crystal & space group & method & phonon-limited resistivity at 300 K [μΩ cm] \\
\hline
LaMg2Sb2 & P-3m1 & r²SCAN & 63 \\
TaGeAs & P4/nmm & r²SCAN & 52 \\